Simulation summary

orthorhombic TiCoCu<sub>2</sub> in Pmmm, orthorhombic; MACE-MPA-0 (machine-learned potential); shear modulus (Hill average) 35.30 GPa; Young's modulus (Hill average) 97.28 GPa; Poisson's ratio (Hill average) 0.378; longitudinal speed of sound in a polycrystal 4.862 km/s; transverse speed of sound in a polycrystal 2.153 km/s; elastic Debye temperature 309.7 K
monoclinic Ru<sub>2</sub>SnSeS<sub>2</sub> in Pc, monoclinic; PET-MAD-S 1.6 (machine-learned potential); shear modulus (Hill average) 81.11 GPa; Young's modulus (Hill average) 198.5 GPa; Poisson's ratio (Hill average) 0.224; longitudinal speed of sound in a polycrystal 5.638 km/s; transverse speed of sound in a polycrystal 3.363 km/s; elastic Debye temperature 423.6 K
monoclinic Si<sub>3</sub>GeSn<sub>2</sub> in Cm, monoclinic; PET-OMAD-S (machine-learned potential); shear modulus (Hill average) 28.04 GPa; Young's modulus (Hill average) 73.35 GPa; Poisson's ratio (Hill average) 0.308; Vickers hardness (empirical estimate) 4.235 GPa; longitudinal speed of sound in a polycrystal 4.768 km/s; transverse speed of sound in a polycrystal 2.513 km/s
trigonal ordered InSe<sub>0.75</sub>S<sub>0.25</sub> in P3m1, trigonal; PBE+D3(BJ); shear modulus (Hill average) 15.11 GPa; Young's modulus (Hill average) 38.57 GPa; elastic constant C11 66.38 GPa; elastic constant C12 22.23 GPa